compound	system	theory	remark	result
amorphous TiO2 film surface with an areal OH density of 4.1/nm²	reaction O-[C3H9Si]* + Ti(NMe2)4 → O-Ti(NMe2)3* + [C3H9Si]NMe2 (Ti(NMe2)4 = tetrakis(dimethylamido)titanium) at a full inhibitor layer of (dimethylamino)trimethylsilane (bound by SiMe3(NMe2) + H* → SiC3H9* + C2H7N; 3.4 per nm²), 1.46 nm² cell, gas at 10 Pa	transition-state theory on rev-vdW-DF2//r²SCAN+rVV10	not checked against measurements; an unconfirmed saddle; one patch of a glass that a learned potential made; with estimated vibrations	Arrhenius activation energy referenced to the adsorbed state at 250 °C 2.52 eV; log10 of the surface reaction rate constant relative to the adsorbed state, k in s⁻¹, T = 250 °C -16.7; log10(k_−1/s⁻¹) for the reverse step at 250 °C 1.6; log10 of the reactive sticking probability at 250 °C -31.0
bare Cu(111) surface	reaction [C6H5S]* + HfCp(NMe2)3 → NMe2* + [C6H5S]Hf(C5H5)(NMe2)2 (HfCp(NMe2)3 = (cyclopentadienyl)tris(dimethylamido)hafnium) at a full inhibitor layer of benzenethiol (bound by PhSH → C6H5S* + ½ H2; 5.4 per nm²), 1.48 nm² cell, gas at 10 Pa	transition-state theory on r²SCAN+rVV10	not checked against measurements; a surface atom is drawn up, over an unknown barrier; an inhibitor lifts off the surface, over an unknown barrier; from a constrained structure, not a true saddle; with estimated vibrations	Arrhenius activation energy referenced to the adsorbed state at 250 °C 2.13 eV; base-10 logarithm of the Arrhenius A factor for reaction from the adsorbed precursor state in s⁻¹ at 250 °C 12.7; log10 of the surface reaction rate constant relative to the adsorbed state, k in s⁻¹, T = 250 °C -7.8; log10(k_−1/s⁻¹) for the reverse step at 250 °C 8.7; lg(rf / s⁻¹) per site, reverse reaction excluded, T = 250 °C -17.6